Simulation summary

compound	system	method	remark	result
reaction Ir(hfac)(CO)2* + O* → Ir(CF3C(O)CC(CF3)O)(CO)2* + OH* on Ir(100)	hfac: hexafluoroacetylacetonate	harmonic transition-state theory on RPBE//rev-vdW-DF2	-	log10 of the forward rate constant in site⁻¹ s⁻¹ at 200 °C and unit coverages 1.4; log10 of the forward rate constant in site⁻¹ s⁻¹ at 300 °C and unit coverages 3.4; log10 of the forward rate constant in site⁻¹ s⁻¹ at 400 °C and unit coverages 4.9; lg(k_rev/s⁻¹) at 300 °C, site-normalised, unit coverages 0.5
the reaction HCOOH* → COOH* + H* on Ru(10-15) precovered with 1.2 chd per nm²	1.69 nm² cell, chd: 1,3-cyclohexadiene	harmonic transition-state theory on r2SCAN+rVV10//rev-vdW-DF2	the same calculation in rev-vdW-DF2 missed its lab check on clean surfaces' barriers; the saddle is mainly another motion than the bond's breaking	log10 of the forward rate constant in s⁻¹ at 200 °C 11.4; log10 of the forward rate constant in s⁻¹ at 300 °C 11.7; log10 of the forward rate constant in s⁻¹ at 400 °C 11.9; lg(k_rev/s⁻¹) at 300 °C, site-normalised, unit coverages 4.5
loss of one O atom from adsorbed N₂O to the Rh(111) surface, leaving N₂* and O*, at a PF₃ precoverage of 3.0 per nm²	lateral cell area: 1.01 nm²	harmonic transition-state theory on r2SCAN+rVV10//rev-vdW-DF2	the same calculation in rev-vdW-DF2 missed its lab check on clean surfaces' barriers; the slab's lower magnetic state isn't used	log10 of the forward rate constant in s⁻¹ at 200 °C 12.5; log10 of the forward rate constant in s⁻¹ at 300 °C 12.4; log10 of the forward rate constant in s⁻¹ at 400 °C 12.3; lg(k_rev/s⁻¹) at 300 °C, site-normalised, unit coverages -12.1; log10 of the probability of reaction per impinging gas molecule at 300 °C, provided the layer does not block it 0.0
reaction Mo((CH3)3CN)2(N(CH3)2)2* → Mo((CH3)3CN)2(N(CH3)2)* + N(CH3)2* on Mo(110) precovered with 2.3 (CH3)3CN per nm²	lateral cell area: 1.75 nm²	harmonic transition-state theory on r2SCAN+rVV10//rev-vdW-DF2	the same calculation in rev-vdW-DF2 missed its lab check on clean surfaces' barriers; may be too fast, as any rise to the separated fragments isn't counted	log10 of the forward rate constant in s⁻¹ at 200 °C 7.8; log10 of the forward rate constant in s⁻¹ at 300 °C 8.7; log10 of the forward rate constant in s⁻¹ at 400 °C 9.3; log10 of the probability of reaction per impinging gas molecule at 300 °C, provided the layer does not block it 0.0